Computed values

The reaction [C6H6N]* + TiI4 → I* + [C6H6N]TiI3 at a full inhibitor layer of aniline (bound by aniline → C6H6N* + ½ H2; 5.4 per nm²), less one molecule per cell, on bare Cu(111) (1.48 nm² cell, gas at 10 Pa) was studied in transition-state theory on optB88-vdW//r²SCAN+rVV10 (remark: not checked against measurements; a lower path may exist; from a constrained structure, not a true saddle; with estimated vibrations), where its log10 of the first-order rate constant for reaction of the adsorbed species, in s⁻¹, at 400 °C equals -6.0.
The reaction O-H* + Hf(NMe2)4 → O-Hf(NMe2)3* + HNMe2 (Hf(NMe2)4 = tetrakis(dimethylamido)hafnium) at a full inhibitor layer of (3-aminopropyl)triethoxysilane (bound by APTES + H* → SiC7H18NO2* + C2H6O; 1.7 per nm²), less one molecule per cell, on a-HfO2 with an OH site density of 6.7 sites/nm² (A = 1.19 nm² per cell) was studied in r²SCAN+rVV10 (remark: one patch of a glass that a learned potential made; the reference layer relaxed to a lower form), where its Bader atomic charge of the O atom taking part in the reaction, at the transition state equals -1.33 e, its Bader atomic charge of the H atom taking part in the reaction, at the transition state equals 0.56 e, its Bader atomic charge of the Hf atom taking part in the reaction, at the transition state equals 2.49 e and its Bader atomic charge of the N atom taking part in the reaction, at the transition state equals -1.24 e.
Within transition-state theory on rev-vdW-DF2//r²SCAN+rVV10, MoCl5 adsorbed on Al2O3 (amorphous, 7.2 surface F per nm²) (surface cell area 1.11 nm², p = 10 Pa) (remark: not checked against measurements; includes a rearrangement of the surface; one patch of a glass that a learned potential made; the adsorbed molecule has a nearly broken bond; the slab has a lower form) is found to have a common logarithm of the fraction of sites occupied by the intact molecule at equilibrium at 250 °C, disregarding reactions of -1.3.
The reaction Ru(PhEt)* + H2 → RuH(PhEt·H)* on amorphous Si3N4 with 4.3 NH2 and 4.3 NH per nm², carrying the product of Ru(PhEt)(Et-chd) → Ru(PhEt)* + Et-chd (surface cell area 1.16 nm², p = 10 Pa) was studied in transition-state theory on HSE06-D3(BJ)//r²SCAN+rVV10 (remark: not checked against measurements; a lower path may exist; a spin crossing wasn't calculated; includes a rearrangement of the surface; its edge-sharing tetrahedra may be unusually reactive; one patch of a glass that a learned potential made; the path runs on past a lower product; the precursor's own reaction is doubtful; the product can fall back, so it assumes a further step that takes 1 s; the reference surface relaxed to a lower form; the slab has a lower form; the surface rearranged as it relaxed), where its log10 of the net rate per site in s⁻¹ at 150 °C, ignoring competing reactions equals -8.0, its log10 of the net rate per site in s⁻¹ at 250 °C, ignoring competing reactions equals -6.3, its log10 of the net rate per site in s⁻¹ at 350 °C, ignoring competing reactions equals -5.3 and its log10 of the net rate per site in s⁻¹ at 450 °C, ignoring competing reactions equals -4.8.
The reaction [C4H10Si]H* + Ru(EtCp)2 → [C4H10Si]Ru(EtCp)* + EtCpH (Ru(EtCp)2 = bis(ethylcyclopentadienyl)ruthenium) at a full inhibitor layer of butylsilane (bound by SiH3(nBu) → SiC4H11* + ½ H2; 5.6 per nm²) on bare TiN(100) slab (A = 1.78 nm² per cell) was studied in optB88-vdW//r²SCAN+rVV10 (remark: not checked against measurements; from a constrained structure, not a true saddle; other bonds change too), where its ΔE‡ relative to the separated reactants equals 7.25 eV and its transition-state energy relative to the adsorbed state equals 7.88 eV.
The reaction Ru(EtCp)* + H2 → RuH* + EtCpH on methylated amorphous SiO2 (a model of SiOCH), with 2.8 Si-CH3 and 1.4 OH per nm², carrying the product of O-H* + Ru(EtCp)(NC4H4) → O-Ru(EtCp)* + pyrrole (1.45 nm² cell, gas at 10 Pa) was studied in transition-state theory on ωB97M-V//r²SCAN+rVV10 (remark: not checked against measurements; from a constrained structure, not a true saddle; one patch of a glass that a learned potential made; the adsorbed and transition states count from slightly different forms of the surface; the reference surface relaxed to a lower form; the slab may have a lower form; with estimated vibrations), where its log10 of the net rate per site in s⁻¹ at 150 °C, ignoring competing reactions equals -27.3, its log10 of the net rate per site in s⁻¹ at 250 °C, ignoring competing reactions equals -20.5, its log10 of the net rate per site in s⁻¹ at 350 °C, ignoring competing reactions equals -15.9 and its log10 of the net rate per site in s⁻¹ at 450 °C, ignoring competing reactions equals -12.6.
The initial uptake of tetrakis(dimethylamido)hafnium with no inhibitor on bare NiSi(010), in the setting Pnma, whose b is the shortest axis versus amorphous HfO2 with 6.7 OH per nm² (at 10 Pa precursor) was studied in transition-state theory on optB88-vdW//r²SCAN+rVV10 (no better than guessing on published processes) (remark: r2SCAN+rVV10 missed its lab check on sticking probabilities; first steps on ideal surfaces, not a film's selectivity; one patch of a glass that a learned potential made; the slab has a lower form; this approach missed its lab check on selectivity; uptake on NiSi(010) may be too high), where its decimal log of the ratio of uptake rates on NiSi(010) and on HfO2 at 150 °C equals 0.0, its decimal log of the ratio of uptake rates on NiSi(010) and on HfO2 at 250 °C equals 0.0 and its decimal log of the ratio of uptake rates on NiSi(010) and on HfO2 at 350 °C equals 0.0.
The reaction [C8H17S]* + MoCl5 → Cl* + [C8H17S]MoCl4* at a full inhibitor layer of 1-octanethiol (bound by OctSH → C8H17S* + ½ H2; 6.1 per nm²), less one molecule per cell, on W (110), bare (surface cell area 1.48 nm², p = 10 Pa) was studied in transition-state theory on r²SCAN+rVV10 (remark: not checked against measurements; from a constrained structure, not a true saddle; the adsorbed precursor is ionized, so this holds only at about one per cell; the separated products may be too high; the top may be a constrained point on the way into the layer; with estimated vibrations), where its log10 of the net rate per site in s⁻¹ at 250 °C, ignoring competing reactions equals 3.9, its log10 of the net rate per site in s⁻¹ at 400 °C, ignoring competing reactions equals 3.1 and its log10 of the net rate per site in s⁻¹ at 550 °C, ignoring competing reactions equals 2.5.
The reaction O-[C3H9Si]* + Hf(NMe2)4 → O-Hf(NMe2)3* + [C3H9Si]NMe2 (Hf(NMe2)4 = tetrakis(dimethylamido)hafnium) at a full inhibitor layer of (dimethylamino)trimethylsilane (bound by SiMe3(NMe2) + H* → SiC3H9* + C2H7N; 2.5 per nm²), less one molecule per cell, on amorphous Si2N2O surface terminated with 1.7 NH2, 3.4 OH and 3.4 NH groups per nm² (A = 1.18 nm² per cell) was studied in HSE06-D3(BJ)//r²SCAN+rVV10 (remark: not checked against measurements; its edge-sharing tetrahedra may be unusually reactive; one patch of a glass that a learned potential made; the slab has a lower form), where its ΔE_rxn (separated reactants → adsorbed products) equals -0.18 eV and its ΔE_rxn (separated reactants → separated products) equals -0.70 eV.
The reaction [C4H9O3P]H* + Hf(NMe2)4 → [C4H9O3P]Hf(NMe2)3* + HNMe2 (Hf(NMe2)4 = tetrakis(dimethylamido)hafnium) at a full inhibitor layer of butylphosphonic acid (bound by BuPO3H2 + OH* → PC4H10O3* + H2O; 3.4 per nm²), less one molecule per cell, on amorphous MoO3, OH coverage 4.1 nm⁻² (native MoOx model) (A = 1.46 nm² per cell) was studied in r²SCAN+rVV10 (remark: not checked against measurements; may be too low, as electrons probably enter the slab's coarsely sampled conduction band; one patch of a glass that a learned potential made; the reference layer relaxed to a lower form), where its ΔE_rxn (separated reactants → adsorbed products) equals -3.40 eV.
The reaction Ru(EtCp)* + H2 → RuH* + EtCpH on product state of O-H* + Ru(EtCp)(NC4H4) → O-Ru(EtCp)* + pyrrole on a-TiO2 at 4.1 OH nm⁻² (A = 1.46 nm² per cell) was studied in rev-vdW-DF2//r²SCAN+rVV10 (remark: not checked against measurements; one patch of a glass that a learned potential made), where its ΔE_rxn (separated reactants → separated products) equals 1.75 eV.
Within transition-state theory on r²SCAN+rVV10, the reaction O-H* + MoO2Cl2 → O-MoO2Cl* + HCl at a full inhibitor layer of (dimethylamino)trimethylsilane (bound by SiMe3(NMe2) + H* → SiC3H9* + C2H7N; 3.0 per nm²) on hydroxylated m-ZrO2(-111) surface (4.5 bridging OH/nm²) (surface cell area 1.33 nm², p = 10 Pa) (remark: not checked against measurements; from a constrained structure, not a true saddle; the top may be a constrained point on the way into the layer; with estimated vibrations) is found to have a log10 of the net rate per site in s⁻¹ at 250 °C, ignoring competing reactions of -10.5, a log10 of the net rate per site in s⁻¹ at 400 °C, ignoring competing reactions of -8.5 and a log10 of the net rate per site in s⁻¹ at 550 °C, ignoring competing reactions of -7.2.
Tricarbonyl(trimethylenemethane)ruthenium adsorbed on hydroxylated hexagonal La2O3(0001), with 10.0 OH per nm² (1.20 nm² cell) was studied in r²SCAN+rVV10 (remark: includes a rearrangement of the surface; the slab has a lower form; the surface has many forms, and lower ones may exist), where its closest H···La contact, H of the molecule to La of the surface equals 3.03 Å and its total Bader charge of the adsorbed molecule equals -0.04 e.
The reaction AlH3(NMe3) → AlH2(NMe3)* + H* (AlH3(NMe3) = trihydrido(trimethylamine)aluminium) at a full inhibitor layer of (dimethylamino)trimethylsilane (bound by SiMe3(NMe2) → SiC5H14N* + ½ H2; 1.9 per nm²), less one molecule per cell, on Ru (0001), bare (A = 1.57 nm² per cell) was studied in r²SCAN+rVV10 (remark: not checked against measurements; an unconfirmed saddle), where its ΔE‡ relative to the separated reactants equals -4.14 eV and its increase in TS energy caused by the inhibitor, relative to the uninhibited surface, each at its best site equals 0.44 eV.
MoO2Cl2 adsorbed on a full inhibitor layer of butylphosphonic acid (bound by BuPO3H2 → PC4H10O3* + H*; 2.8 per nm²) on wurtzite-structure (B4) CoO(0001) with 5.7 bridging OH per nm², standing in for the native oxide of cobalt (A = 1.40 nm² per cell) was studied in transition-state theory on optB88-vdW//r²SCAN+rVV10 (remark: not checked against measurements; this method nearly closes the oxide's gap; with estimated vibrations), where its Arrhenius Ea for molecular desorption at 400 °C equals 1.25 eV, its 250 °C rate constant for desorption as the intact molecule, as log10(k/s⁻¹) equals 6.9, its 400 °C rate constant for desorption as the intact molecule, as log10(k/s⁻¹) equals 9.6 and its 550 °C rate constant for desorption as the intact molecule, as log10(k/s⁻¹) equals 11.3.
Within transition-state theory on rev-vdW-DF2//r²SCAN+rVV10, H2 adsorbed on a full inhibitor layer of butylphosphonic acid (bound by BuPO3H2 → PC4H10O3* + H*; 3.8 per nm²) on clean C54-TiSi2(001) (surface cell area 1.57 nm², p = 10 Pa) (remark: r2SCAN+rVV10 missed its lab check on layers' densities and losses; may be too slow, as its settled product isn't used; the slab has a lower form) is found to have a common logarithm of the fraction of sites occupied by the intact molecule at equilibrium at 250 °C, disregarding reactions of -9.1.